* Ba2RhIr3 in R-3m: r²SCAN net spin moment 0.07 μB/atom